Computed values

r2SCAN+rVV10 predicts that a free-standing (001) film of 6 cation layers cut from tetragonal (P42/nmc) HfO2 (indexed on a 3.6 × 3.6 × 5.2 Å cell, with 2 HCl taken up on each face per 25 Å² cell) (remark: not checked against measurements; sensitive to the arrangement of H; the k-mesh can miss a band edge) has an E_vac − E_CBM(bulk) averaged over both faces of 4.03 eV.
one-shot HSE06 on r2SCAN+rVV10 orbitals and geometries gives an m-ZrO2 (-111) slab in vacuum (P21/c, 5 cation layers) (bare) (remark: not checked against measurements; the k-mesh can miss a band edge) an E_vac − E_CBM(bulk) averaged over both faces of 2.58 eV.
r2SCAN+rVV10 predicts that a free-standing (101) film of 5 cation layers cut from tetragonal (P42/nmc) Hf0.5Zr0.5O2 (indexed on a 3.6 × 3.6 × 5.2 Å cell, Hf and Zr in alternate planes, with 1 HF taken up on each face per 45 Å² cell) (remark: not checked against measurements; sensitive to the arrangement of H; the k-mesh can miss a band edge) has a bulk-referenced EA on the higher-vacuum-level side of the slab of 3.07 eV and an electron affinity measured from the bulk EC to the lower of the two surface vacuum levels of 2.99 eV.